Computed values

Compound & Case & Functional & Remark & Distance of the departing oxygen atom from the attacked zirconium atom [Å] & Distance of the molecule's oxygen atom from the attacked zirconium atom [Å] & Separation between the incoming molecule's O and the transferred H [Å] & Leaving O–transferred H separation [Å] \\
\hline
glassy ZrSiO$_4$ & reaction Zr-O + H2O → Zr-OH + H-O of one molecule with one Zr-O bond, at one 2.23 Å bond picked as typical, with the attacked Zr bonded to 7 O, and the leaving O to 4 Zr at angles of 97°, 109° and 140° to the bond, in the product & r2SCAN+rVV10 & a learned potential made the glass; other bonds change too; the attacked bond doesn't fully break & 2.30 & 2.41 & 2.30 & 1.00 \\